{"compound": "SeSiU", "space_group": "#139", "method": "r²SCAN", "unscreened plasma energy of free electrons [eV]": 3.24, "least unscreened plasma energy over polarisations [eV]": 0.89, "lowest plasmon [eV]": 18.00, "sunlight absorbed by an opaque piece [%]": 56, "daylight through a 10 nm film [%]": 36, "width of hyperbolic range [eV]": 0.04}
{"compound": "perovskite O3TiY", "space_group": "#62", "method": "HSE", "computed least direct gap [eV]": 2.22, "measured": "band gap 1.0 eV (Mott gap, approximate)"}